First-principles data

hexagonal MoN (molybdenum mononitride) in P6_3/mmc, substitutional Sn impurity at the Mo site (site 2 of 2), 25% Sn doping / WC / density of states within about 0.4 eV of the Fermi level 0.304 states/eV per atom
trigonal CSi3 in P3m1 / DFT-LDA / density of states within about 0.4 eV of the Fermi level 0.189 states/eV per atom
NiAs-type titanium arsenide in P6_3/mmc, (11-20) slab, 5.4-Å-thick slab / DFT (PBE) / density of states within about 0.4 eV of the Fermi level 0.807 states/eV per atom
Ge2SSe3, neutral Se vacancy (site 1 of 3) in a sheet, 36-atom cell / DFT (PBEsol) / density of states within about 0.4 eV of the Fermi level 0.217 states/eV per atom
monoclinic NbV3O8 (niobium vanadium oxide) in P2/m / r2SCAN meta-GGA / density of states within about 0.4 eV of the Fermi level 0.407 states/eV per atom / spin polarisation near the Fermi level 98.89 % / largest spin moment on one atom 1.549 μB
trigonal Ti2Pt3Se10 (titanium platinum selenide) in P-3m1, neutral Se vacancy (site 1 of 5), supercell of 45 atoms / DFT-LDA / density of states within about 0.4 eV of the Fermi level 0.377 states/eV per atom
CuPt-type GaAs0.5Sb0.5, substitutional Ge impurity at the As site, 1 in every 7 substituted / DFT (PBE) (remark: doubtful) / density of states within about 0.4 eV of the Fermi level 0.137 states/eV per atom
orthorhombic W3ReS8 (tungsten rhenium sulfide) in Pmm2, substitutional Cl impurity at the S site (site 4 of 4), 12.5% Cl doping / vdW-DF-cx / density of states within about 0.4 eV of the Fermi level 0.187 states/eV per atom
ScCu2N2Cl in P-6m2, neutral Cl vacancy, 24-atom cell / DFT (PBEsol) / density of states within about 0.4 eV of the Fermi level 0.763 states/eV per atom
tetragonal La2Ag4MgIn intermetallic in P4/mmm / DFT (PBEsol) / density of states within about 0.4 eV of the Fermi level 0.617 states/eV per atom
monoclinic Pd3PtSiGe3 in Pm / r2SCAN meta-GGA / density of states within about 0.4 eV of the Fermi level 0.270 states/eV per atom
alpha-germanium / WC / density of states within about 0.4 eV of the Fermi level 0.043 states/eV per atom
CaCu5-type Cu5La, substitutional Au impurity at the Cu site (8-fold site), 10% Au doping / DFT (PBE) / density of states within about 0.4 eV of the Fermi level 0.590 states/eV per atom
TaNbC2 in P-6m2, Ti substituting for Nb, 1 in 8 / DFT (PBEsol) / density of states within about 0.4 eV of the Fermi level 0.385 states/eV per atom
rhombohedral Hf2TaWC3 (hafnium tantalum tungsten carbide) in R3m, substitutional Zr impurity at the Ta site, 1 in every 4 substituted / r2SCAN meta-GGA / density of states within about 0.4 eV of the Fermi level 0.412 states/eV per atom
monoclinic Co2PtPdSi4 (cobalt platinum palladium silicide) in Pm, neutral Si-on-Pd antisite, supercell of 32 atoms / DFT (PBE) / density of states within about 0.4 eV of the Fermi level 0.304 states/eV per atom
hexagonal Co2P (dicobalt phosphide) in P-62m / LDA (VWN) / density of states within about 0.4 eV of the Fermi level 1.048 states/eV per atom / spin polarisation near the Fermi level -49.58 % / largest spin moment on one atom 0.725 μB
hexagonal MoNbSe4 (molybdenum niobium selenide) in P-6m2, substitutional W impurity at the Mo site, 1 in every 4 substituted / GFN1-xTB (tight binding) (remark: doubtful: it relaxed to a cell whose proportions differ from the given one's by over 8%) / density of states within about 0.4 eV of the Fermi level 0.535 states/eV per atom
hexagonal CrTaS4 (chromium tantalum sulfide) in P-6m2 / DFT (PBE) / density of states within about 0.4 eV of the Fermi level 0.433 states/eV per atom
monoclinic SiC (silicon carbide) in Pm / PW91 / density of states within about 0.4 eV of the Fermi level 0.115 states/eV per atom
hexagonal W2MoN3 (tungsten molybdenum nitride) in P-6m2, substitutional Sb impurity at the W site, 1 in every 8 substituted / DFT (PBE) / density of states within about 0.4 eV of the Fermi level 0.313 states/eV per atom
rutile chromium dioxide in P4_2/mnm / revPBE / density of states within about 0.4 eV of the Fermi level 0.285 states/eV per atom / largest spin moment on one atom 2.037 μB
monoclinic ordered Ga0.5Al0.5Sb in C2/m / r2SCAN meta-GGA (remark: doubtful) / density of states within about 0.4 eV of the Fermi level 0.364 states/eV per atom
cubic LiPdGa2 intermetallic in Fm-3m, neutral Li vacancy, supercell of 32 atoms / DFT (PBEsol) / density of states within about 0.4 eV of the Fermi level 0.250 states/eV per atom
tetragonal YCuAs2 (yttrium copper arsenide) in P4/nmm / DFT-LDA / density of states within about 0.4 eV of the Fermi level 0.257 states/eV per atom
hexagonal Ti5Ge3 (titanium germanide) in P6_3/mcm / r2SCAN meta-GGA / density of states within about 0.4 eV of the Fermi level 0.661 states/eV per atom
rhombohedral PdZn intermetallic in R-3m, neutral C at an interstitial site, supercell of 32 atoms / DFT-LDA / density of states within about 0.4 eV of the Fermi level 0.363 states/eV per atom
monoclinic MoWGeSi3 in P2_1/m / DFT (PBEsol) / density of states within about 0.4 eV of the Fermi level 0.165 states/eV per atom
C14 Al2Hf in P6_3/mmc, substitutional Ti impurity at the Hf site, 1 in every 12 substituted / r2SCAN meta-GGA / density of states within about 0.4 eV of the Fermi level 0.330 states/eV per atom
TaSiC2 in P3m1, As substituting for C (next to 1 Si and 3 Ta), 1 in 16 / DFT (PBEsol) / density of states within about 0.4 eV of the Fermi level 0.279 states/eV per atom
TiTa2Co9 in P4/mmm / r2SCAN meta-GGA / density of states within about 0.4 eV of the Fermi level 0.898 states/eV per atom
tetragonal HfC (hafnium carbide) in I4/mmm, substitutional S impurity at the C site, (001)-oriented, in-plane biaxial strain of +1%, 1 of 16 sites doped / DFT (PBEsol) / density of states within about 0.4 eV of the Fermi level 0.173 states/eV per atom